Calculated properties

pristine tungsten (110) substrate, surface W atom (bonded to 10 W, and to Mo and Cl of the adsorbate; level with the adsorbate-free surface's top heavy atom; one of 2 alike) beside the adsorbed product of the step MoCl5 → MoCl4* + Cl*, at a coverage of 0.88/nm²
functional: PBEsol ΔSCF on r2SCAN+rVV10 geometries
remark: its lab check passed, but had no case like this; the product may have lower forms
core-level W 4f7/2 binding energy (from the Fermi level, calibrated to one measured line): 31.19 eV
core-level W 4f7/2 binding-energy shift (relative to the substrate's own line): -0.20 eV

an O dangling bond (backed by one Si) near the interface of SiO2 on Si0.75Ge0.25(001) strained to Si, 5.3 Å into the amorphous SiO2 from interface 1, total charge 0, reaction: O-H + H′2 → O-H′ + HH′
functional: HISS
remark: one path at one site in one model; the same calculation in HSE06 missed its lab check
energy of the transition state relative to the neutral passivated site alone and H2 in the gas: 3.15 eV

isolated Cu atom on substrate-free 1T-HfSe2 single layer with a cross-layer Se vacancy pair on nearest-neighbour top and bottom sites
functional: HSE06+rVV10 on r2SCAN+rVV10 geometries
remark: not checked against measurements; the empty opening is metastable; leaving the opening costs more
barrier to pass through the sheet from where it lands: 0.69 eV

amorphous SiO2 with 4.1 OH per nm², tris(acetylacetonato)ruthenium adsorbed on a full inhibitor layer of bis(dimethylamino)dimethylsilane (bound by SiMe2(NMe2)2 + H* → SiC4H12N* + C2H7N; 2.1 per nm²), 1.45 nm² cell, gas at 10 Pa
functional: transition-state theory on HSE06-D3(BJ)//r2SCAN+rVV10
remark: not checked against measurements; crowded by its periodic images; one patch of a glass that a learned potential made; the slab has a lower form; with estimated vibrations
log10 of the equilibrium fractional coverage by the intact molecule, ignoring reactions (250 °C): -7.3

hydroxylated bixbyite In2O3(111), with 3.4 bridging OH per nm², after adsorbing 2.3 HF per nm², reaction HF(g) → HF(surface, split or whole), 1.78 nm² cell
functional: rev-vdW-DF2//r2SCAN+rVV10
remark: not checked against measurements; a rebuilt layer, which a real surface needn't reach
mean reaction energy (from zero up to this coverage): -1.32 eV
mean reaction energy (from 1.1 per nm² up to this coverage): -1.28 eV

a-HfO2 (6.7 OH/nm²), reaction O-H* + Hf(MeCp)2Me(OMe) → O-Hf(MeCp)2(OMe)* + CH4 (Hf(MeCp)2Me(OMe) = methoxo(methyl)bis(methylcyclopentadienyl)hafnium) at a full inhibitor layer of butanethiol (bound by BuSH + OH* → C4H9S* + H2O; 3.3 per nm²), less one molecule per cell,, 1.19 nm² supercell
functional: r2SCAN+rVV10
remark: one patch of a glass that a learned potential made
reacting H-C distance at the transition state: 1.48 Å
reacting Hf-O distance at the transition state: 2.14 Å
reacting O-H distance at the transition state: 1.13 Å
reacting Hf-C distance at the transition state: 2.60 Å

a free-standing (11-20) film of 10 cation layers cut from wurtzite (P63mc) AlN, with 3 HF taken up on each face per 27 Å² cell
functional: r2SCAN+rVV10
remark: not checked against measurements; sensitive to the arrangement of H
magnitude of the difference between its faces' vacuum levels: 0.01 eV
change in ionisation energy from the bare film (from the bulk band edge, mean of both faces): 0.91 eV

gas-phase reaction HfCl4 + Si(O)(OSiH3)2 → Hf(OSiCl(OSiH3)2)Cl3, second reactant: a molecular model of a silanone, which is an Si=O; surface modeled: silica
functional: r2SCAN-D4//ωB97X-D3(BJ)
remark: not checked against measurements
reaction enthalpy at 298 K: -287.2 kJ/mol

distorted, bare (100) slab of cubic TaN, F atom (in CF2; bonded to C; one of 2 alike) of reacted CF4 (split into CF2 (on Ta) and 2 × F (on Ta)), at a coverage of 0.65/nm²
functional: r2SCAN on r2SCAN+rVV10 geometries
remark: the thin slab distorts; the surface is metastable, as it has a lower form; other products may be lower
Bader charge of F (ground state): -0.67 e
Bader charge of F (with the core hole, counting its charge): 0.02 e
adsorbate's gain of Bader electrons with the core hole (which overstates the charge transfer): 0.81

SiHCH3(a) → CH3(a) + SiH(a) on the molybdenum (110) surface
functional: optB88-vdW//rev-vdW-DF2
remark: not checked against measurements
reaction energy (each species adsorbed separately): -0.02 eV

hydroxylated ZrO2(-111) in the monoclinic phase, with 4.5 bridging OH/nm², MoO2Cl2 adsorbed on a full inhibitor layer of butanal (bound by butanal + H* → C4H9O*; 3.0 per nm²), less one molecule per cell,, 1.33 nm² supercell
functional: transition-state theory on optB88-vdW//r2SCAN+rVV10
remark: not checked against measurements; with estimated vibrations
Arrhenius activation energy of molecular desorption (400 °C): 2.03 eV
log10 of the rate constant of molecular desorption in s⁻¹ (250 °C): -0.9
log10 of the rate constant of molecular desorption in s⁻¹ (400 °C): 3.5
log10 of the rate constant of molecular desorption in s⁻¹ (550 °C): 6.2

single-layer WS2 stacked on polar single-layer CuGaP2Se6, cells: 2×2 on 1×1, polar layer: strained to match, dipole toward WS2, Cu side at the interface
functional: HSE06 on r2SCAN+rVV10 geometries
remark: not checked against measurements
calculated band gap: 1.93 eV

Si2N2O (Cmc21), O on N's site next to a vacancy of Si, charge 0, spin 1/2, about C1 symmetry, nucleus: O with 2 Si at 1.62 to 1.64 Å, 3.56 Å from the atom with the most spin
functional: HSE06 hybrid DFT
net p spin on the atom (in its PAW sphere): 0.012 electrons

bare Cu(111), reaction CH3S* → CH3* + S* at a full inhibitor layer of methanethiol (bound by MeSH → CH3S* + ½ H2; 6.1 per nm²), 1.48 nm² cell
functional: transition-state theory on rev-vdW-DF2//r2SCAN+rVV10
remark: r2SCAN+rVV10 missed its lab check on layers' densities and losses; other bonds change too; the product can fall back, so it assumes a further step that takes 1 s; the products may lie far above their lowest places
log10 of the net rate per site in s⁻¹, ignoring competing reactions (150 °C): -6.7
log10 of the net rate per site in s⁻¹, ignoring competing reactions (250 °C): -5.4
log10 of the net rate per site in s⁻¹, ignoring competing reactions (350 °C): -4.5
log10 of the net rate per site in s⁻¹, ignoring competing reactions (450 °C): -3.9

first transition state in the aqueous cleavage of the Si-N bond of Si(OH)F2-NHSiH3 (a cluster model of silicon nitride) by F⁻, 3 further explicit waters, etchant at 1 mol/L, associative path; at this point: Si-O forms and 2 H transfers
functional: ωB97M-V/SMD//B3LYP-D4
Si-N Wiberg bond order (bond to the leaving group): 0.73
intrinsic atomic orbital charge on the central Si: 1.92 e
intrinsic atomic orbital charge on the leaving N: -1.19 e
Si-O Wiberg bond order (forming bond): 0.45

(110)-oriented silicon in which every top surface atom carries one H atom, etch step (*Si)(*SiH)2Si(OH) + H2O(g) + H2O(g) → (*SiH)2Si(OH)2 + *SiH + H2O(g) (H2O breaking the Si-Si back bond, with a second H2O as the proton's relay), 1.25 nm² surface cell
functional: HSE06-D3(BJ)//r2SCAN+rVV10
remark: its k-points omit Γ, so the gap may be too wide
calculated gap of the thin slab with its surface states (before the step): 2.51 eV
highest occupied level of the slab (before the step, relative to vacuum): -5.63 eV
lowest unoccupied level of the slab (before the step, relative to vacuum): -3.12 eV
calculated gap of the thin slab with its surface states (after the step, with any gaseous product gone): 2.55 eV
highest occupied level of the slab (after the step, with any gaseous product gone, relative to vacuum): -5.52 eV
lowest unoccupied level of the slab (after the step, with any gaseous product gone, relative to vacuum): -2.97 eV

added Ir atom in a-Ru37Ta37N26, geometry-optimized from the largest cavities, site average
functional: RPBE on r2SCAN geometries
remark: the same calculation in r2SCAN missed its lab check; a learned potential made the glass; single hops understate the barrier to diffusion
barrier of the easiest single hop: 1.49 eV
solution energy at the easiest hop's saddle (against bulk Ir): 2.49 eV

gas-phase dissociation Ir(SiH3)(CO)⁺ (rearranged) → Ir(SiH3) + CO⁺
functional: ωB97M-V//ωB97X-D3(BJ)
remark: not checked against measurements; includes a large, rough spin-orbit shift; unsure, as CCSD(T) disagrees
dissociation energy at 0 K: 9.03 eV

the gas-phase reaction AlH2(MeCp) → AlH2 + MeCp
functional: a collision-limit estimate on ωB97M-V//PBE0-D3(BJ) with Lindemann falloff
remark: not checked against measurements
log10 of an upper bound on the rate constant in s⁻¹ (300 °C, in 100 Pa of N2): -12.2

AlMe2(OiPr) adsorbed on fluorinated wurtzite ZnO(10-10), with 11.9 F per nm², adsorbed without dissociation, 0.75/nm²
functional: HSE06-D3//r2SCAN+rVV10
remark: not checked against measurements; counts from the monomer, though the vapour can be largely dimers; the surface is metastable, as it has a lower form; at best metastable, as a reacted form is lower in r2SCAN+rVV10; a bond of the surface opens
adsorption energy (negative if bound): -2.50 eV

periclase (MgO), Cd dopant on a Mg site, charge state q = 0
functional: HSE06 (partly with r2SCAN force constants) + T-matrix and Boltzmann transport
remark: the same calculation in r2SCAN missed its lab check
threshold defect concentration (lowering the lattice thermal conductivity at 300 K by 10%): 2.7e+19 cm⁻³
threshold defect concentration (lowering the lattice thermal conductivity at 300 K by 50%): 4.5e+20 cm⁻³

reaction Al(dmap)* → Al* + dmap* on Al-terminated θ-CuAl2(001), dmap: 1-dimethylamino-2-propoxide
functional: harmonic transition-state theory on r2SCAN+rVV10//rev-vdW-DF2
remark: the same calculation in rev-vdW-DF2 missed its lab check on barriers; DFT didn't follow the whole path
log10 of the forward rate constant in s⁻¹ (200 °C): 1.2
log10 of the forward rate constant in s⁻¹ (300 °C): 3.2
log10 of the forward rate constant in s⁻¹ (400 °C): 4.6
log10 of the backward rate constant in s⁻¹ (300 °C, per site at unit coverages): 0.5

O_i in a-In-Ga-Zn-O (In:Ga:Zn = 1:3:6), at a site where it rests at charge 0 as a peroxide ion, with O bonded to Ga at 1.95 Å, Zn at 2.00 Å, Zn at 2.23 Å, and O bonded to In at 2.31 Å, In at 2.36 Å
functional: r2SCAN meta-GGA
remark: a learned potential made the glass; not checked against measurements, and a related check on crystals missed; a single hole may be bound too weakly; one site in one model
transition level below conduction band (0/-1): 0.80 eV
transition level above valence band (0/-1): 0.60 eV

HCl* + O* → OH* + Cl* on an Si-terminated CoSi2(111) slab
functional: harmonic transition-state theory on RPBE//rev-vdW-DF2
log10 of the forward rate constant in s⁻¹ (200 °C, per site at unit coverages): 12.7
log10 of the forward rate constant in s⁻¹ (300 °C, per site at unit coverages): 12.8
log10 of the forward rate constant in s⁻¹ (400 °C, per site at unit coverages): 12.8
log10 of the backward rate constant in s⁻¹ (300 °C, per site at unit coverages): 4.3

reaction Co(CH2CHCH2)(CO)3(g) + 2 Al(CH3)2Cl(g) → CoAl(s) + Al(CH3)Cl2(g) + CH3CHCH2(g) + 3/2 C2H4(g) + 3 CO(g) + H2(g)
functional: r2SCAN+rVV10//rev-vdW-DF2
remark: this method missed its lab check, putting depositions too far uphill
electronic reaction energy: 2.81 eV
reaction free energy with each gas at 1 bar (200 °C): -0.17 eV
reaction free energy with each gas at 1 bar (300 °C): -0.72 eV
reaction free energy with each gas at 1 bar (400 °C): -1.26 eV

gas-phase reaction Ni(CH2CHCH2)2 → Ni + CH2CHCH2CH2CHCH2
functional: transition-state theory on CCSD(T)//PBE0-D3(BJ) with Lindemann falloff
remark: the same calculation in ωB97M-V missed its lab check on main-group rates; the saddle lies below the separated products; a large T1 diagnostic; a ground state's spin is unsure; the products need a change of spin
log10 of an upper bound on the rate constant in s⁻¹ (300 °C, in 100 Pa of N2): -12.1

first transition state in the aqueous cleavage of the Si-O bond of Si(NHSiH3)2(OH)-OSiH3 (a cluster model of silicon oxynitride) by OH⁻, 3 further explicit waters, etchant at 1 mol/L, associative path; at this point: Si-O forms
functional: ωB97M-V/SMD//B3LYP-D4
Si-O Wiberg bond order (bond to the leaving group): 0.65
intrinsic atomic orbital charge on the central Si: 1.82 e
intrinsic atomic orbital charge on the leaving O: -1.01 e
Si-O Wiberg bond order (forming bond): 0.12

hexagonal La2O3 (No. 164), La vacancy, charge -2, spin 1/2, about Cs symmetry, nucleus: O with 4 La at 2.36 to 2.55 Å and 1 O at 2.41 Å, part of the defect, 2.41 Å from the atom with the most spin
functional: DD-PBE0 on HSE06 geometries
remark: this charge is never the stable one; the state is in doubt
isotropic ¹⁷O hyperfine coupling a: -39.6 MHz
axial ¹⁷O hyperfine coupling b (A∥ = a + 2b): -47.3 MHz
quadrupole coupling eQVzz/h of ¹⁷O: -5.36 MHz
net spin on the atom (in its Voronoi cell): 0.294 electrons

amorphous InGaZnO_x (In/Ga/Zn molar ratio 5/1/6), In atom (neighbours O at 2.07, 2.08 and 2.10 Å; H at 1.71 Å; nearest metal In at 3.15 Å; 1.71 Å from the defect) at an O vacancy holding one H (charge +1; as H on metal; the missing O was bonded to 4 In; nearest metals In at 1.9 Å, In at 2.3 Å, In at 2.3 Å, In at 2.4 Å and In at 3.8 Å)
functional: HSE06 on r2SCAN geometries
remark: such values missed their lab check, which had only other elements; a learned potential made the glass
quadrupole coupling C_Q of ¹¹⁵In: -383 MHz
field-gradient asymmetry η: 0.80

InGaZnO4 (amorphous), In atom (bonded to 5 O; 3.89 Å from the defect) at an O vacancy holding one H (charge -1; as H on metal; the missing O was bonded to 3 In; nearest metals In at 1.9 Å, In at 2.0 Å, In at 2.2 Å, Zn at 3.0 Å and In at 3.1 Å)
functional: HSE06 on r2SCAN geometries
remark: such values missed their lab check, which had only other elements; a learned potential made the glass; it may ionize in a larger cell; metals trap two of the electrons, and in HSE06 such forms are almost never as stable as charge +1; the sign means little, as η is near 1
quadrupole coupling C_Q of ¹¹⁵In: -259 MHz

gas-phase dissociative ionization e⁻ + InH(OMe)2 → In(OMe)2 + H⁺ + 2 e⁻
functional: PBE0-D3(BJ)//ωB97X-D3(BJ)
remark: not checked against measurements
thermochemical threshold energy at 0 K: 16.34 eV

Ru(0001) with 4.0 F/nm² on the terrace, etch step *RuO2 + *F → RuO2F(g) (the Ru is an adatom, and takes F from the terrace), 1.01 nm² surface cell
functional: RPBE//r2SCAN+rVV10
remark: not checked against measurements; a structure isn't fully relaxed
reaction energy (to the adsorbed products, before desorption): 0.60 eV